{"formula": "Cu2HfSn", "sg": "P63/mmc", "case": "(11-20) surface", "xc": "r2SCAN meta-GGA", "remark": "on (11−20), with the saddle 0.78 eV below the gas", "r2SCAN E_act for surface dissociation of H2O (gas-phase initial state) [eV]": 0.00}
{"formula": "Ba2MnO3", "sg": "C2/c", "xc": "r2SCAN meta-GGA", "density [g/cm^3]": 6.00, "energy relative to the most stable decomposition products [meV atom⁻¹]": -11, "E_coh [eV per atom]": 5.19}
{"formula": "Sb8Te9", "sg": "No. 166", "xc": "r²SCAN+rVV10", "magnetic moment [μ_B/atom]": 0.00}
{"formula": "ScTa4C4", "sg": "No. 87", "xc": "r2SCAN meta-GGA", "average volume per atom [Å³/atom]": 12.5}